First-principles data

WC-type NbN, shear strain of +2.4% between the [11-20] and [0001] directions
functional: MACE-MPA-0 (machine-learned potential)
lowest optical phonon frequency at Γ (imaginary shown as negative): 514.1 cm^-1

Sr2ScTaO6 (space group I4/m)
functional: BEEF-vdW
heat of formation: -3.29 eV atom⁻¹

Sn₂PtS₃Se₃ (space group P3m1, no. 156)
functional: HSE06+D3(BJ)
heat of formation: -0.49 eV atom⁻¹

CaAg2InS4 (space group I-42m)
functional: r2SCAN+D3(BJ)
density of states N(E) averaged over approximately E_F ± 0.2 eV: 0.153 states/eV per atom